Computed values

| compound | symmetry | method | formation enthalpy [eV atom⁻¹] |
|---|---|---|---|
| Hg2CdZn3S6 | P1 | GGA-PBE | -0.5 |